{"formula": "gas-phase protolysis Rh(EtCp)(cod) + HCl → Rh(cod)Cl + EtCpH", "case": "EtCpH: 1-ethylcyclopentadiene, cod: 1,5-cyclooctadiene", "xc": "transition-state theory with Eckart tunneling on PBE0-D3(BJ)//ωB97X-D3(BJ)", "remark": "the same calculation in ωB97M-V missed its lab check on rates", "log10 of the rate constant in cm³ molecule⁻¹ s⁻¹ (100 °C, high-pressure limit)": -22.1, "log10 of the rate constant in cm³ molecule⁻¹ s⁻¹ (200 °C, high-pressure limit)": -20.3, "log10 of the rate constant in cm³ molecule⁻¹ s⁻¹ (300 °C, high-pressure limit)": -19.1, "log10 of the rate constant in cm³ molecule⁻¹ s⁻¹ (400 °C, high-pressure limit)": -18.2}
{"formula": "a-Al2O3-coated a-InGaZn4O7", "case": "added F atom (bonded to 2 Al at 1.75 to 1.96 Å with an angle of 100°; 1.8 Å into the amorphous Al2O3 from the interface) at an O vacancy with added 2 F (charge 0; 0.9 Å into the amorphous Al2O3 from the interface) in a stack", "xc": "r2SCAN ΔSCF on HSE06 geometries", "remark": "atoms' shifts narrowly missed their lab check; one small model of the interface", "core-level F 1s binding energy (on a scale that puts the mean O 1s line of the amorphous Al2O3 at 531 eV, calibrated to one measured line of each element) [eV]": 685.92}
{"formula": "conversion of [Ti(PO4)(OH)3(H2O)]²⁻ and H3PO4 to [Ti(HPO4)2(OH)2(H2O)]²⁻ and H2O in the aqueous phase", "case": "ligand, in any protonation state: phosphate", "xc": "LC-ωPBE-D3(BJ)/SMD//B3LYP-D4 with no outer waters", "remark": "not checked against measurements, and ωB97M-V/SMD's mean absolute error on binding constants is 9.3 log units", "log10 of the equilibrium constant at 25 °C": 14.2}
{"formula": "α-quartz GeO2", "sg": "P3121", "case": "Al on Ge's site next to Y on Ge's site, charge -1, spin 1/2, about C1 symmetry, nucleus: Ge with 4 O at 1.71 to 1.75 Å, 3.58 Å from the atom with the most spin", "xc": "DFT-HSE06", "quadrupole coupling eQVzz/h of ⁷³Ge [MHz]": 22.7, "field-gradient asymmetry η": 0.15, "net spin on the atom (in its Voronoi cell) [electrons]": -0.001, "net s spin on the atom (in its PAW sphere) [electrons]": -0.001, "net p spin on the atom (in its PAW sphere) [electrons]": -0.001, "net d spin on the atom (in its PAW sphere) [electrons]": 0.001}
{"formula": "clean InN(10-10)", "case": "reaction GaCl3(g) → GaCl2* + Cl* (dissociative adsorption; GaCl2 goes to the N atom and Cl to the In atom) at two bonded surface atoms (bare In and bare N), 1.61 nm² cell", "xc": "r2SCAN+rVV10", "zero-point correction to the adsorption energy before reaction [eV]": 0.04}
{"formula": "splitting of surface-bound NH3 into surface-bound NH2 and H on the ruthenium (10-15) surface already carrying 1.8 cyclopentadienyl ligands per square nanometer", "case": "surface cell area 1.69 nm²", "xc": "optB88-vdW//rev-vdW-DF2", "remark": "not checked against measurements", "reaction energy (each species adsorbed separately) [eV]": -0.64}
{"formula": "monoclinic hafnium oxide", "case": "fluorine–calcium defect pair (F_{i}–Ca_{Hf}), charge -3, atom: O with 3 Hf at 1.98 to 2.87 Å, 1 Ca at 2.32 Å, 1 F at 2.37 Å and 1 O at 2.41 Å, 2.3 Å from the defect", "xc": "r2SCAN ΔSCF", "remark": "such values missed their lab check", "core-level O 1s binding-energy shift (relative to the same site in the perfect crystal) [eV]": -1.50, "core-level O 1s binding-energy shift (relative to the mean over O's sites in the perfect crystal) [eV]": -1.74, "initial-state part of the O 1s shift (relative to the same site in the perfect crystal) [eV]": -1.46, "final-state (screening) part of the O 1s shift (relative to the same site in the perfect crystal) [eV]": -0.04}
{"formula": "magnesium oxide (MgO)", "case": "copper interstitial (Cu_{i}), net charge: +2, unpaired electrons: 1", "xc": "DFT-PBEsol", "remark": "its small supercell probably lowers the symmetry; rough, as an atom is too loosely held to be harmonic; sensitive to a small gap between the defect's levels", "stretching force constant between Cu and O (the 2 nearest O) [eV/Å²]": 15.1, "stretching force constant between Cu and O (the 3rd to 4th nearest O) [eV/Å²]": 4.6, "stretching force constant between Cu and Mg (the 2 nearest Mg) [eV/Å²]": 9.8, "stretching force constant between Cu and Mg (the 3rd to 4th nearest Mg) [eV/Å²]": 7.0}